Calculated properties

Task: estimate the a fit to the RPA's screening (on r2SCAN's bands) result for Al5As3Se3 (Cm).
Answer: range-separation parameter 1.17 Å⁻¹

Task: estimate the a fit to the RPA's screening (on r2SCAN's bands) result for C2HfN4 (Pbcn).
Answer: range-separation parameter 1.23 Å⁻¹

Task: estimate the a fit to the RPA's screening (on r2SCAN's bands) result for Ga2O5Si (P-1).
Answer: range-separation parameter 1.47 Å⁻¹

Task: estimate the a fit to the RPA's screening (on r2SCAN's bands) result for Mg3CdTe4 (P-43m).
Answer: range-separation parameter 1.10 Å⁻¹

Task: estimate the a fit to the RPA's screening (on r2SCAN's bands) result for HgS3Zn2 (Cc).
Answer: range-separation parameter 1.26 Å⁻¹

Task: estimate the a fit to the RPA's screening (on r2SCAN's bands) result for Bi2O4Sr (C2/m).
Answer: range-separation parameter 1.29 Å⁻¹

Q: What does a fit to the RPA's screening (on r2SCAN's bands) give for KLiTe (P4/nmm)?
A: The range-separation parameter is 1.11 Å⁻¹.

Q: What does a fit to the RPA's screening (on r2SCAN's bands) give for In2K2Te3 (C2/m)?
A: The range-separation parameter is 1.09 Å⁻¹.

Q: What does a fit to the RPA's screening (on r2SCAN's bands) give for Cd2GeP4Sn (I-4)?
A: The range-separation parameter is 1.21 Å⁻¹.

Task: estimate the a fit to the RPA's screening (on r2SCAN's bands) result for BCa3N3 (P4/mmm).
Answer: range-separation parameter 1.34 Å⁻¹

Task: estimate the a fit to the RPA's screening (on r2SCAN's bands) result for KReO4 (I41/a).
Answer: range-separation parameter 1.37 Å⁻¹

Task: estimate the a fit to the RPA's screening (on r2SCAN's bands) result for chalcopyrite CuGaTe2.
Answer: range-separation parameter 1.18 Å⁻¹